Computed values

Task: estimate the r2SCAN+rVV10 result for H2 adsorbed on methylated amorphous SiO2 (a model of SiOCH), with 2.8 Si-CH3 and 1.4 OH per nm², carrying the product of O-H* + MoCp2H2 → O-MoH2(C5H5)* + CpH (1.45 nm² cell) (remark: one patch of a glass that a learned potential made; the slab may have a lower form).
Answer: change in the cell's dipole moment on adsorption (positive if its positive end points outward) 0.05 e Å, zero-point correction to the adsorption energy 0.17 eV and harmonic entropy of adsorption (250 °C, 1 bar) -126 J/(mol K)